DFT results

ωB97M-V/C-PCM//B3LYP-D4 run on the aqueous cleavage of the Si-F bond of Si(OH)3-F by water, 3 further explicit waters, in pure water, an alternative to the lowest path found, associative path (remark: this method missed its lab check) finished: effective activation Gibbs energy at 25 °C (maximum rise above the lowest preceding minimum, reactants included) = 87.0 kJ mol⁻¹